First-principles data

r2SCAN gives the (11-20) facet of In2AuNi2 (P3m1) (4.3 Å film) a work function of 4.49 eV. PBE gives the (001) facet of cuprostibite (Cu2Sb) (12.3 Å film) a work function of 4.51 eV. LDA predicts that the (100) facet of ordered TiSi0.5Ge0.5 (C2/m) (6.5 Å film) has a work function of 3.90 eV. PBE gives the (010) facet of ZnPtCa2 (Amm2) (8.4 Å film) a work function of 3.01 eV. PBEsol gives the (100) facet of ordered Sc0.6In0.4N (C2/m) (18.4 Å film) a work function of 5.11 eV. LDA gives the (100) facet of AlMnY (P4/nmm) (8.4 Å film) a work function of 3.40 eV. r2SCAN+rVV10 predicts that the (110) surface of RuGe (Pm-3m) (17.0 Å film) has a work function of 4.91 eV. PBEsol gives the (100) facet of ZrCo2Si2 (I4/mmm) (5.6 Å film) a work function of 4.55 eV. PBE gives the (101) surface of β-Sn (I41/amd) (11.3 Å film) a work function of 3.97 eV. When Sn (I41/amd) is measured, the work function is 4.28 eV (photoelectric). PBEsol gives the (10-10) facet of Ti2CO (R-3m) (3.5 Å film) a work function of 3.12 eV. PBEsol predicts that the (010) surface of FeB4 (Pnnm) (7.9 Å film) (remark: doubtful) has a work function of 5.84 eV. WC gives the (110) surface of L10 FePt (P4/mmm) (9.5 Å film) a work function of 4.81 eV. PBEsol predicts that the (110) facet of Heusler AlRu2Ta (Fm-3m) (6.5 Å film) has a work function of 4.66 eV. PBEsol gives the (001) facet of β-La (7.7 Å film) a work function of 2.91 eV. Experiment gives La (phase not stated) a work function of 3.3 eV (thermionic). PBEsol gives the (100) surface of Os4Cd3Si3 (C2/m) (21.0 Å film) a work function of 3.91 eV. PBE gives the (100) facet of Zr2HfN3 (P2_1/m) (11.2 Å film) a work function of 3.77 eV. PBE gives the (100) surface of WRuO4 (Cmmm) (10.1 Å film) a work function of 5.35 eV. PBEsol gives the (010) facet of ordered Rb0.5K0.5Re2As2 (C2/m) (7.9 Å film) a work function of 4.19 eV. PBE gives a sheet of MoReS4 (Pmmn) (1 layer) a work function of 4.34 eV. LDA gives a (100) film of NiGe (about 8 Å thick) a work function of 4.89 eV. PBE predicts that the (11-20) facet of NbZrC2 (R-3m) (8.1 Å film) has a work function of 3.48 eV. PBE gives the (10-10) surface of TaNbN2 (P-3m1) (7.6 Å film) a work function of 4.20 eV. PBE gives the (010) facet of Pb2SnSiCGe3 (Amm2) (12.4 Å film) a work function of 4.43 eV. PBE gives the (10-10) facet of CrMo3N4 (P-3m1) (4.9 Å film) (remark: doubtful) a work function of 4.80 eV.